DFT results

According to DFT (r2SCAN), tetragonal Cs2SnCl3Br [No. 107] has a CBM effective mass of 0.27 m_e. At the GLLB-SC level, monoclinic C6H6N2O4S [No. 9] (remark: doubtful) shows a CBM effective mass of 7.40 m_e.